## intermediate of the gas-phase ligand exchange Sc(N(CH3)2)3 + BH3 → ScH(N(CH3)2)2 + BH2N(CH3)2, singlet state, old and new bonds both present
ωB97X-D3(BJ) results
ΔS(298 K, 1 bar) relative to separated reactants: -159.0 J/(mol K)
Sc···B separation in the additional bonding contact between the reactants: 2.36 Å
order of the additional scandium-boron bond between the two reacting species from Mayer analysis: 0.32
Sc···H separation in the additional bonding contact between the reactants: 2.23 Å
order of the additional scandium-hydrogen bond between the two reacting species from Mayer analysis: 0.18
Hirshfeld fragment charge (first reactant): 0.23 e

## an N dangling bond (backed by three Ga) with added F near the interface of SiO2 on the polar faces of GaN, 1.0 Å into the GaN from interface 2, the N face, (000-1), of GaN against SiO2
HISS results
remark: one site in one model; the site was built around H, so may be tight; a lower structure may be missing; the passivant doesn't stay bonded at the defect; the defect moves or rebonds away from this site; not checked against measurements
dissociation energy for release of a free F atom, defect charge q = -1 in both initial and final states: 2.04 eV
Eb vs. free F atom (EF = Ev + Eg/2 in GaN, > 0 if bound): 1.97 eV
energy released on binding a free F atom with the Fermi level at the bottom of the GaN conduction band: 3.43 eV

## beta-Si3N4, Ir_i, charge +2, spin 1/2, about Ci symmetry, nucleus: Si with 4 N at 1.70 to 1.78 Å, 2.84 Å from the atom with the most spin, mean of 2 alike
DD-PBE0 on HSE06 geometries results
remark: the isotropic part lacks core polarization
A_iso(²⁹Si): 2.69 MHz
anisotropic HF interaction constant b for ²⁹Si (defined by A∥ = a + 2b): -0.56 MHz

## Ru substituting for Sc at the coincidence interface of Al3Sc(111) with Ru(0001), one impurity atom per 0.87 nm², near-coincidence match of 3:13 surface cells, in-plane rotation 16.1°, misfit accommodated by straining the ruthenium 2.7% and 2.7%
RPBE results
remark: the same calculation in r2SCAN missed its lab check; an idealized interface, with no sites tried inside the Ru; the conductor would break within itself first
Rice-Wang strengthening energy per solute atom (positive = strengthening, negative = embrittling), solute remaining on the Ru surface: 3.29 eV

## intermediate in the aqueous cleavage of the Si-O bond of SiH(SiH3)2-OH (a cluster model of silicon) by water (helped by H3PO4), 3 further explicit waters, etchant at 1 mol/L, associative path; at this point: adduct
ωB97M-V/SMD//B3LYP-D4 results
Si–O(leaving group) Wiberg bond index: 0.32
q_IAO(central Si): 0.60 e
partial charge on the leaving oxygen from intrinsic atomic orbital analysis: -0.72 e

## initial intermediate of In-P bond oxidation by H2O2 in the InP cluster In(OH)2(H2O)-PH2 in water, no further explicit waters, etchant at 1 mol/L, multistep oxidation; at this point: with the bond whole and no new group other than water on the metal
B3LYP-D4/C-PCM results
d(In–P) for the bond to the leaving group: 2.607 Å

## ZnInGaO4 in R3m, rhombohedral, As_In, RTA, T = 300 K, defect concentration 1×10²⁰ cm⁻³, charge state 0, ordered model
r²SCAN + T-matrix and Boltzmann transport results
remark: this method missed its lab check; the real, disordered material conducts heat much less well
mean free path below which phonons carry 50% of the heat: 210 nm

## beta-Ga2O3 in C2/m, Hf on Ga's site next to Li on Ga's site, charge +1, spin 1, on the Ga site with 4 O at a mean 1.84 Å and the Ga site with 6 O at a mean 2.00 Å, about C1 symmetry, nucleus: Ga with 4 O at 1.82 to 1.89 Å, 3.55 Å from the atom with the most spin
DD-PBE0 on HSE06 geometries results
remark: the sign means little, as η is near 1
e²qQ/h for ⁶⁹Ga: -23.5 MHz

## bare TiO2-terminated tetragonal SrTiO3(001) after adsorption of 14.9 HCl per nm², simulation cell with a 1.21 nm² cross-section parallel to the surface
r²SCAN+rVV10 results
remark: a rebuilt layer, which a real surface needn't reach
pre-modification mean Bader charge of surface Sr that becomes bonded to 3 added Cl: 1.62 e
mean Bader charge of surface Sr bonded to 3 added Cl, after modification: 1.64 e
starting mean length of the surviving Sr–O back bonds at surface Sr to which 3 added Cl will be bonded: 2.714 Å
mean Sr–O back-bond length after modification, intact back bonds of surface Sr bonded to 3 added Cl: 2.649 Å

## third transition state in the aqueous cleavage of the Ge-Ge bond of GeH2(GeH3)-GeH3 (a cluster model of germanium) by OH⁻, no further explicit waters, etchant at 1 mol/L, associative path; at this point: H transfer
B3LYP-D4/C-PCM results
Ge–Ge(leaving group) distance: 4.156 Å
imaginary frequency magnitude: 1137 cm^-1

## reaction Ni(CH2CHCH2)(Cp)* → Ni(CH2CHCH2)* + (Cp)* on Ni-terminated δ-Ni2Si(100) (axes b < a < c) precovered with 2.9 N(CH3)2 per nm², 1.05 nm² of surface per periodic cell
r²SCAN+rVV10//rev-vdW-DF2 results
remark: the same calculation in rev-vdW-DF2 missed its lab check on clean surfaces' barriers; the barrier may be too high, as the path starts above the reactants' lowest state; the layer rearranges into a higher form than its reference, and a lower one may exist; it binds differently on the clean surface
change in apparent activation energy relative to the clean surface, both measured from the gas phase: 2.72 eV

## gas-phase ligand-exchange reaction SiF4 + AlI3 → SiF3I + AlFI2
r²SCAN-D4//ωB97X-D3(BJ) results
remark: not checked against measurements
H(products) − H(reactants) at 298 K: 45.6 kJ mol⁻¹

## exchange reaction Ir(acac)(CO)2 (g) + GeH4 (g) → IrH(CO)2 (g) + GeH3OC(CH3)(CHC(CH3)(O)) (g), acac: acetylacetonate
ωB97X-D3(BJ) results
length of the newly formed Ir–H bond in the first product: 1.54 Å
Mayer bond order of the first product's new iridium–hydrogen bond: 0.97
Hirshfeld charge of Ir in the first product: -0.01 e
distance between the newly bonded Ge and O atoms in the second product: 1.83 Å
Mayer bond index for the Ge-O bond formed in the second product: 0.93
q(Ge) (Hirshfeld, second product): 0.37 e

## rearranged form of fluorinated α-Al2O3(1-102), with terminal F and bridging F, after adsorbing 4.9 HF per nm², removal of one surface atom as AlF3(g), 1.22 nm² cell
rev-vdW-DF2//r²SCAN+rVV10 results
remark: not checked against measurements; a rebuilt layer, which a real surface needn't reach; an upper bound
lowest-energy removal cost among the sites examined, any ligands taken off the surface: 2.75 eV

## unpassivated GaSb(110) surface, etch step *SbH2 + *SbH → *Sb + SbH3(g) (SbH3 forming from SbH2 and a neighbouring SbH; once the site has reacted with 3 HBr), computational cell spanning 1.58 nm² in the surface plane
HSE06-D3(BJ)//r²SCAN+rVV10 results
remark: not checked against measurements; other bonds change too; the initial surface may have a lower form; the path doesn't form the gaseous product
reverse activation barrier with respect to the adsorbed final state: 0.40 eV

## HfZrO4 in Pc, monoclinic, La_Hf-V_O, polar orthorhombic phase, Hf and Zr in alternate (001) planes, charge +2, spin 1/2, on the O site with 2 Hf and 1 Zr at a mean 2.11 Å, about C1 symmetry, nucleus: Hf with 7 O at 2.09 to 2.20 Å, 2.14 Å from the atom with the most spin
r²SCAN on HSE06 geometries results
remark: the defect's images may have set the spin's place; the isotropic part lacks core polarization
¹⁷⁷Hf isotropic hyperfine parameter a_iso: -17.3 MHz
dipolar ¹⁷⁷Hf hyperfine coupling constant T (A∥ = a_iso + 2T): -0.56 MHz

## α-quartz SiO2(0001) with 9.7 F per nm², etch step (*O)SiF3 + ClF3(g) → *OClF2 + SiF4(g) (ClF3 breaking the last Si-O back bond; once the site has reacted with 1 HF), 1.44 nm² cell
HSE06-D3(BJ)//r²SCAN+rVV10 results
remark: not checked against measurements
ΔE_ads prior to reaction (< 0 when bound): -0.19 eV
energy of the separated products relative to the separated reactants: 0.07 eV
reaction energy E_rxn (separated reactants to separated products, best of the sites sampled): -0.12 eV
adsorbed product complex energy with respect to the isolated reactants: -0.11 eV

## electron-impact ion-pair formation from gas-phase Co(O2CH)2 yielding Co(O2CH)⁺ and O2CH⁻
CCSD(T)//ωB97X-D3(BJ) results
remark: not checked against measurements
thermochemical threshold at 0 K: 9.17 eV

## amorphous oxide with a metal composition of In:Ga:Zn = 1:4:1, Ga atom (with a share of the trapped electrons; neighbours O at 1.92, 1.96 and 1.98 Å; nearest metal In at 2.78 Å; 1.61 Å from the defect) at an O vacancy (charge 0; the missing O was bonded to 3 In and 1 Ga; nearest metals Ga at 1.6 Å, In at 1.8 Å, In at 2.6 Å, In at 2.7 Å and Ga at 3.2 Å)
LAK ΔSCF on r²SCAN geometries results
remark: not checked against measurements; a learned potential made the glass
gallium 2p core-level binding energy minus its mean value in the film without defects: -0.13 eV

## clean wurtzite ZnO(10-10), ordered monolayer of the carboxylic acid C8H8O2 (R-COOH → RCOO* + H*, R = benzyl, H* on a surface anion), molecular coverage 2.39 nm⁻², 2 per periodic cell
rev-vdW-DF2 results
remark: not checked against measurements
energy of reaction per attached molecule starting from the unfunctionalised substrate and the gas (negative if downhill): -2.84 eV
monolayer formation energy per unit area from the uncoated surface and the gas (negative if favourable): -6.8 eV/nm²

## reaction vtms* → Si(CH3)2(CHCH2)* + CH3* on Al/Cu-terminated η2-CuAl(001) (axes b < c < a), vtms: vinyltrimethylsilane, SiC5H12
r²SCAN+rVV10//rev-vdW-DF2 results
remark: the same calculation in rev-vdW-DF2 missed its lab check
activation energy from the adsorbed reactant: 1.64 eV
apparent activation energy relative to the gas-phase reactant: -0.03 eV

## reaction Ni(CO)3(OH2)(g) + e⁻ → Ni(CO)3(g) + H2O⁺(g) + 2e⁻
CCSD(T)//ωB97X-D3(BJ) results
remark: not checked against measurements; some of this molecule's thresholds have a large triples correction
thermochemical threshold at 0 K: 12.88 eV

## sp²-bonded a-BN with one extra Sb atom, charge state q = 0, lowest-energy site per supercell, averaged over supercells
r²SCAN+rVV10 on r²SCAN geometries results
remark: not checked against measurements; the glass is a bond-switching model; the guest binds to a flaw of the glass in some cells; the glass settled further in some cells
formation energy in the Sb-rich limit (bulk Sb reference): 0.86 eV
formation energy with μ_Sb set to the energy of an isolated Sb atom: -1.93 eV

## polar orthorhombic (Pca21) HfO2 with Tb on 12.5% of the cation sites and compensating vacancies on 3.12% of the O sites, stress-free, one quasi-random Hf28Tb4O62 cell
r²SCAN+rVV10 results
average bond length of Hf: 2.125 Å